Within r2SCAN+rVV10, HfCp2Cl2 adsorbed on α-cristobalite SiO2(101) with 2.4 OSiMe3 and 2.4 OH per nm² (non-dissociative adsorption, θ = 0.61 nm⁻²) (remark: distant slab atoms move, so it may depend on the cell's size; one of several forms of this termination) is found to have a d_min(H···Cl) for O-H···Cl hydrogen bonds donated by the surface of 2.43 Å, a largest change in d(Hf–C) from the free to the adsorbed molecule of 0.045 Å, a largest change in d(Hf–Cl) from the free to the adsorbed molecule of 0.021 Å and a largest change in C–C bond distance upon adsorption of 0.014 Å.
Within r2SCAN+rVV10, 1,2,4-triazole adsorbed on β-Si3N4(0001) with 6.0 NH2 and 6.0 NH per nm² (non-dissociative adsorption, θ = 0.67 nm⁻²) is found to have a shortest hydrogen bond (N-H···N), adsorbate H to acceptor of 1.78 Å, a largest change in d(N–H) from the free to the adsorbed molecule of 0.038 Å, a largest change in d(C–N) from the free to the adsorbed molecule of -0.008 Å and a largest change in N–N bond distance upon adsorption of 0.002 Å.
Within r2SCAN+rVV10, NEt3 adsorbed on 4H-SiC(0001), with one OH on each top Si atom (non-dissociative adsorption, θ = 1.02 nm⁻²) (remark: an idealized termination) is found to have a d_min(H···N) for O-H···N hydrogen bonds donated by the surface of 1.86 Å, a largest change in d(C–H) from the free to the adsorbed molecule of -0.015 Å and a largest change in d(C–N) from the free to the adsorbed molecule of 0.011 Å.
HBr/O-terminated TiN(111), O filling the next N layer, one in three O bearing H (non-dissociative adsorption, θ = 1.08 nm⁻²) was studied in r2SCAN+rVV10 (remark: an idealized termination; at best metastable, as a reacted form is lower in r2SCAN+rVV10), where its d_min(H···Br) for O-H···Br hydrogen bonds donated by the surface equals 2.72 Å and its largest change in d(Br–H) from the free to the adsorbed molecule equals 0.007 Å.
SiH2(NHtBu)2 adsorbed on amorphous Al2O3 with 7.2 OH per nm² (non-dissociative adsorption, θ = 0.45 nm⁻²) was studied in r2SCAN+rVV10 (remark: one small patch, and a learned potential made the glass; the surface is metastable, as it has a lower form), where its d_min(H···N) for O-H···N hydrogen bonds donated by the surface equals 1.70 Å, its largest change in d(Si–N) from the free to the adsorbed molecule equals 0.034 Å, its largest change in d(C–N) from the free to the adsorbed molecule equals 0.029 Å and its largest change in d(N–H) from the free to the adsorbed molecule equals 0.015 Å.
H2S adsorbed on hydroxylated wurtzite ZnO(10-10), with 3.0 terminal OH, 3.0 bridging OH and 3.0 H2O per nm² (coverage 0.75 per nm², intact) was studied in r2SCAN+rVV10 (remark: at best metastable, as a reacted form is lower in r2SCAN+rVV10), where its minimum H-bond length, adsorbate S-H···O (H···acceptor distance) equals 2.24 Å and its largest change in d(S–H) from the free to the adsorbed molecule equals 0.010 Å.
Within r2SCAN+rVV10, acetone adsorbed on Si(100)-(2×1), with one OH and one H on each dimer, and every OH on the same side of the row (non-dissociative adsorption, θ = 0.85 nm⁻²) (remark: at best metastable, as a reacted form is lower in r2SCAN+rVV10) is found to have a min. d(H···O), H-bond with surface O-H as the donor of 1.78 Å, a largest change in d(C–O) from the free to the adsorbed molecule of 0.017 Å and a largest change in C–C bond distance upon adsorption of -0.015 Å.
NH₃ adsorbed on hydroxylated rutile SnO₂(110), with 4.7 terminal OH and 4.7 bridging OH per nm² (non-dissociative adsorption, θ = 0.78 nm⁻²) was studied in r2SCAN+rVV10 (remark: at best metastable, as a reacted form is lower in r2SCAN+rVV10), where its d_min(H···N) for O-H···N hydrogen bonds donated by the surface equals 1.70 Å and its largest change in d(N–H) from the free to the adsorbed molecule equals 0.005 Å.
RuCpEt(CO)2 adsorbed on amorphous HfO2 with 6.7 OH per nm² (coverage 0.84 per nm², intact) was studied in r2SCAN+rVV10 (remark: one small patch, and a learned potential made the glass), where its min. d(H···O), H-bond with surface O-H as the donor equals 2.10 Å and its largest change in d(Ru–C) from the free to the adsorbed molecule equals -0.014 Å.
Within r2SCAN+rVV10, SiMe3(OMe) adsorbed on hydroxylated anatase TiO2(001), with 4.7 terminal OH per nm² (non-dissociative adsorption, θ = 0.78 nm⁻²) (remark: the real surface's reconstruction is left out) is found to have a min. d(H···O), H-bond with surface O-H as the donor of 1.59 Å, a largest change in d(Si–O) from the free to the adsorbed molecule of 0.029 Å and a largest change in d(C–O) from the free to the adsorbed molecule of 0.016 Å.
Within r2SCAN+rVV10, H2S adsorbed on bare bixbyite Y2O3(111) (coverage 0.52 per nm², intact) (remark: at best metastable, as a reacted form is lower in r2SCAN+rVV10) is found to have a minimum H-bond length, adsorbate S-H···O (H···acceptor distance) of 2.02 Å and a largest change in d(S–H) from the free to the adsorbed molecule of 0.021 Å.
NEt3 adsorbed on amorphous Si2N2O with 1.7 NH2, 3.4 OH and 3.4 NH per nm² (non-dissociative adsorption, θ = 0.85 nm⁻²) was studied in r2SCAN+rVV10 (remark: one small patch, and a learned potential made the glass; the surface is metastable, as it has a lower form), where its d_min(H···N) for O-H···N hydrogen bonds donated by the surface equals 1.62 Å, its largest change in d(C–H) from the free to the adsorbed molecule equals -0.016 Å and its largest change in d(C–N) from the free to the adsorbed molecule equals 0.011 Å.
Within r2SCAN+rVV10, HF adsorbed on bare tetragonal SrTiO₃(001) with TiO₂ termination (non-dissociative adsorption, θ = 0.83 nm⁻²) (remark: the real surface's reconstruction is left out; at best metastable, as a reacted form is lower in r2SCAN+rVV10) is found to have a minimum H-bond length, adsorbate F-H···O (H···acceptor distance) of 1.61 Å and a largest change in d(F–H) from the free to the adsorbed molecule of 0.039 Å.
Within r2SCAN+rVV10, Sn(NMe2)4 adsorbed on Si0.5Ge0.5(100), with OH on each dimer's Si and H on its Ge, on alternate sides of the row (coverage 0.82 per nm², intact) (remark: one random arrangement of the alloy; at best metastable, as a reacted form is lower in r2SCAN+rVV10) is found to have a d_min(H···N) for O-H···N hydrogen bonds donated by the surface of 1.72 Å, a largest change in d(Sn–N) from the free to the adsorbed molecule of 0.043 Å, a largest change in d(C–N) from the free to the adsorbed molecule of 0.019 Å and a largest change in d(C–H) from the free to the adsorbed molecule of -0.013 Å.